We ran DFT-r2SCAN on BaSrRhO3 in C2/m (evaluated at temperature T = 300 K) (remark: metallic, and in good metals electrons carry most of the heat; the lattice part leaves out scattering by electrons, so may be too high) and found that its a-axis phonon thermal conductivity κ_ph is 4.6 W/(m·K), its κ_lat (b axis) is 7.1 W/(m·K) and its κ_lat (c axis) is 3.8 W/(m·K).
When SrRuSbO6 in P312 (evaluated at temperature T = 600 K) is calculated with DFT-r2SCAN, the lattice thermal conductivity is 3.9 W/(m·K), the lattice contribution to thermal conductivity in the isotopically pure limit is 3.9 W/(m·K), the lattice contribution to the thermal conductivity with 100 nm grains is 3.2 W/(m·K), the lattice contribution to the thermal diffusivity is 1.5 mm²/s, the volumetric heat capacity at constant volume is 2.69 MJ/(m³ K) and the heat-capacity-weighted mean anharmonic linewidth relative to frequency (%) is 2.7.
When Ag3SeO3F3 in R3 is calculated with DFT-r2SCAN, the phonon band centre is 240 cm⁻¹, the Debye temperature Θ_D based on the mean phonon frequency ⟨ω⟩ is 460 K, the width of the largest phonon bandgap is 268 cm⁻¹, the zero-point energy correction is 44.6 meV per atom and the specific heat capacity at constant volume c_V (T = 298 K) is 0.424 kJ/(kg K).
When Au2In2Se3S in C2 is calculated with r²SCAN+rVV10 and r²SCAN (remark: signs depend on the cell's orientation), the piezoelectric constant e34 is -0.18 C/m² and the piezoelectric constant e36 is -0.02 C/m².